Computed values

1. clean C54-TiSi₂(001), reaction Hf(NMe2)4 → C8H23HfN4* + H* (by C-H scission; Hf(NMe2)4 = tetrakis(dimethylamido)hafnium) at a full inhibitor layer of ethanol (bound by EtOH → C2H5O* + H*; 5.1 per nm²), less one molecule per cell,, 1.57 nm² periodic slab model: r2SCAN+rVV10 (remark: the inhibitors move aside, over an unknown barrier; the slab has a lower form) net Bader charge of the reacting Ti atom at the TS 1.41 e, net Bader charge of the reacting Si atom at the TS 0.02 e, net Bader charge of the reacting C atom at the TS 0.62 e, net Bader charge of the reacting H atom at the TS -0.45 e
2. bare TiN(100), reaction Mo(CO)6 → Mo(CO)5* + CO* at a full inhibitor layer of 1,3-dimethylimidazol-2-ylidene (bound by IMe → C5H7N2* + ½ H2; 3.4 per nm²), 1.78 nm² cell: r2SCAN+rVV10 (remark: an unconfirmed saddle; its electronic state is in doubt) net Bader charge of the reacting Ti atom at the TS 1.89 e, net Bader charge of the reacting Mo atom at the TS 1.35 e, net Bader charge of the reacting C atom at the TS 0.96 e
3. amorphous TiO₂ with 4.1 OH/nm², reaction Ru(acac)2(CO)2 → RuC12H14O6* (in which its C bonds to the surface's O; Ru(acac)2(CO)2 = bis(acetylacetonato)dicarbonylruthenium), 1.46 nm² periodic slab model: r2SCAN+rVV10 (remark: one patch of a glass that a learned potential made) net Bader charge of the reacting Ti atom at the TS 2.30 e, net Bader charge of the reacting C atom at the TS 1.06 e
4. bare TiC(100), reaction Ru(tmm)(CO)3 → C7H5O3Ru* + H* (by C-H scission; Ru(tmm)(CO)3 = tricarbonyl(trimethylenemethane)ruthenium), 1.21 nm² cell: r2SCAN+rVV10 net Bader charge of the reacting Ti atom at the TS 1.79 e, net Bader charge of the reacting C atom at the TS -0.49 e, net Bader charge of the reacting H atom at the TS 0.15 e